a-InGaZnO (In:Ga:Zn = 3:2:1), O atom (bonded to 3 In; 2.72 Å from the defect) at an O vacancy holding one H (charge -1; as H on metal; the missing O was bonded to 4 In; nearest metals In at 1.9 Å, In at 2.1 Å, In at 2.4 Å, In at 2.9 Å and Ga at 3.5 Å) | HSE06 on r²SCAN geometries (remark: such values missed their lab check; a learned potential made the glass; it may ionize in a larger cell; metals trap two of the electrons, and in HSE06 such forms are almost never as stable as charge +1) | quadrupole coupling C_Q of ¹⁷O 6.57 MHz
clean AlN(10-10) surface, ordered monolayer of the carboxylic acid C7H6O2 (R-COOH → RCOO* + H*, R = phenyl, H* on a surface anion), coverage 4.32 molecules nm⁻², 2 per surface cell | rev-vdW-DF2 (remark: this kind of calculation missed its lab check) | monolayer thickness (from the uncoated surface's top atom to the molecules', not counting H) 6.4 Å
pristine Mo(110), band of the scissor of CH2 bonded to C and three Mo (one mode per cell) at the reacting site after the step Et* → CH2=CH2* + H* (earlier: Et is adsorbed alone), A$_{cell}$ = 1.1 nm² | GGA-PBEsol (remark: not checked against measurements; the product may have lower forms) | infrared intensity (per cell, field normal to the surface) 2.0 km/mol
InF$_{3}$(s) (space group R-3c), etch reaction InF3(s) + 2 N2H4(g) → InF3(N2H4)2(g) | ωB97M-V//r²SCAN+rVV10 (remark: only r2SCAN+rVV10 has a lab check's verdict) | overall reaction energy per atom removed 0.69 eV
rutile tin dioxide (space group P4$_{2}$/mnm), point defect $\mathrm{Pd_{Sn}}$, total spin moment of 0 μB in the 0 charge state and 1 μB in the -1 charge state | HSE | mass-weighted displacement ΔQ between the charge states (0/-1) 1.64 amu^½ Å | largest displacement of an atom between the charge states (0/-1) 0.19 Å
additional lanthanum atom in the amorphous La$_{2}$Si$_{2}$O$_{7}$ matrix, defect charge +2, energetically preferred site of each cell, arithmetic mean over cells | r²SCAN (remark: this method missed its lab check; a learned potential made the glass; charge or spin leaves the guest in some cells) | distance from La to its nearest atom 2.21 Å
Mo3Al (space group Pm-3n), Cr3Si-type structure, in tension along [111], other stresses relaxed | RPBE | true tensile stress (at 25% tensile strain) 28.9 GPa
In-Ga-O in the amorphous phase (In:Ga at. ratio 3:1), O atom (neighbours Ga at 1.91 Å (which has 5 O), In at 2.07 Å (5 O), In at 2.17 Å (5 O); 2.17 Å from the defect) at an O vacancy (charge 0; the missing O was bonded to 3 In and 1 Ga; nearest metals In at 1.8 Å, In at 2.0 Å, Ga at 2.1 Å, In at 2.7 Å and Ga at 3.7 Å) | r²SCAN with a full core hole (remark: such values missed their lab check; a learned potential made the glass; it may ionize in a larger cell) | shift of the onset of the O K-edge absorption (relative to the same atom without the defect) -0.30 eV | shift of the centroid of the O K-edge absorption (relative to the same atom without the defect) -0.46 eV
gas-phase dissociative ionization e⁻ + CuCl(NMe3) → CuCl + NMe3⁺ + 2 e⁻ | CCSD(T)//ωB97X-D3(BJ) (remark: not checked against measurements) | thermochemical threshold energy at 0 K 10.02 eV
GaF$_{3}$ (01-12) facet at its site of sixfold coordination, reaction Ga* + F* + Ga(NMe2)3(g) → Ga(NMe2)* + GaF(NMe2)2(g) at a top Ga atom (originally bonded to 6 F), A = 2.01 nm² per surface cell | RPBE//r²SCAN+rVV10 (remark: not checked against measurements; a state may be metastable) | reaction energy of the ligand's uptake 0.02 eV
oxygen interstitial (O_i) in the vicinity of the monolayer MoS$_{2}$/a-HfO$_{2}$ interface, 3.7 Å into the amorphous HfO2 from interface 2, bonded to 1 Hf + 1 O at charge +1, bonded to 3 Hf at charge -2, Fermi level at the VBM of monolayer MoS2, against O2 molecules | HISS (remark: one site in one model; the defect moves or rebonds away from this site; not checked against measurements) | formation energy (charge 0) 0.84 eV
amorphous In-Ga-Zn oxide (In:Ga:Zn = 1:2:1), In atom (with a share of the trapped electrons; neighbours O at 2.07, 2.14 and 2.18 Å; nearest metal In at 2.84 Å; 3.03 Å from the defect) at interstitial H (charge -1; as a hydroxyl; nearest metals Ga at 2.3 Å, Ga at 2.3 Å, Zn at 2.8 Å, Zn at 3.0 Å and In at 3.0 Å) | r²SCAN (remark: such values missed their lab check, which had only other elements; a learned potential made the glass; metals trap two of the electrons, and in HSE06 such forms are almost never as stable as charge +1; includes a lasting rearrangement of the glass) | quadrupole coupling C_Q of ¹¹⁵In -336 MHz | field-gradient asymmetry η 0.28